First-principles data

When the reaction Si2Cl6* → SiCl2SiCl3* + Cl* on Si-terminated C54-TiSi2(111) precovered with 3.3 (Cp) per nm² (surface cell area 1.82 nm²) is calculated with rev-vdW-DF2 (remark: the barrier may be too high, as the path starts above the reactants' lowest state; the barrier may be too low, as DFT didn't follow the whole path), the breaking Cl-Si bond distance at the TS is 2.48 Å, the ν_imag of the transition state (magnitude, slab frozen) is 125 1/cm, the net adsorbate charge at the transition state from Bader analysis is -0.63 e and the ZPE difference between transition state and initial state is -0.05 eV.